DFT results

PbOs2O2Cl6 [Immm] | HSE | max. abs. magnetic moment per Os atom (within atomic spheres): 0.61 μ_B
hexagonal Y3Mg3Rh2Ir [P-62m, hexagonal] | r²SCAN | V/N: 20.6 Å³ per atom
Ba4InSi [P-1] | r²SCAN | distance between nearest silicon atoms: 2.48 Å | dNN(Ba–Si): 3.36 Å | dNN(Ba–In): 3.66 Å
YMnSn2 [Pbam] | r²SCAN | DOS(EF): 0.47 per eV per atom
orthorhombic PdAu5Zn2 [Pbam, orthorhombic] | r²SCAN | interband part of Im ε(ω) at a photon energy of 0.5 eV: 46 | interband part of Im ε(ω) at a photon energy of 0.75 eV: 92 | interband part of Im ε(ω) at a photon energy of 1 eV: 49 | interband part of Im ε(ω) at a photon energy of 1.25 eV: 27 | interband part of Im ε(ω) at a photon energy of 1.5 eV: 19 | interband part of Im ε(ω) at a photon energy of 2 eV: 13
orthorhombic LaHfNi2Al4 [Amm2, orthorhombic] | r²SCAN | average QTAIM atomic volume of La: 20.8 Å3 | average QTAIM atomic volume of Hf: 17.4 Å3 | average QTAIM atomic volume of Ni: 24.6 Å3 | average QTAIM atomic volume of Al: 12.8 Å3
tetragonal Pd2In2Bi [P4/mbm, tetragonal] | r²SCAN | plasma frequency ωp: 5.95 eV | square root of the mean-square Fermi velocity: 8.90 ×10⁵ m/s | bulk resistivity × electron mean free path: 13.5 ×10⁻¹⁶ Ω m² | lowest Drude plasma frequency: 5.71 eV | max. plasma freq.: 6.41 eV | ρλ product along the best axis: 12.0 ×10⁻¹⁶ Ω m²
rhombohedral MgInTe2 [R-3m, rhombohedral] | r2SCAN+rVV10 | reflectance at 450 nm: 33 % | reflectance at 550 nm: 40 % | reflectance at 633 nm: 46 % | reflectance at 650 nm: 45 %